First-principles data

unsupported 6-cation-layer (010) slab cleaved from ferroelectric o-HfO2 (Pca21), polar axis c, 2×1 cell, bare, doped with 1 La for Hf and 1 interstitial H per 53 Å² cell, dopants in the outermost cation layer at the face with the higher vacuum level before doping by PBEsol on r²SCAN+rVV10 geometries (remark: not checked against measurements) → doping reaction energy (reactants: H2O and hexagonal La2O3, by-product: monoclinic HfO2) -2.136 eV per La, ΔE_vac(doped) − ΔE_vac(undoped), both taken as the originally higher-E_vac face minus the originally lower one -1.85 eV
freestanding Hf0.5Zr0.5O2 membrane with (-111) faces and 6 cation layers, derived from the monoclinic P21/c polymorph, Hf and Zr in alternate planes, bare, doped with 1 La for Hf and 1 F for O per 44 Å² cell, dopants in the second cation layer by r²SCAN+rVV10 (remark: not checked against measurements) → solution energy of La taking up hexagonal La2O3 and HF and giving off monoclinic HfO2 and H2O 0.049 eV per La, Δ(E_vac,near − E_vac,far) on doping (faces near to and far from the dopants) 0.48 eV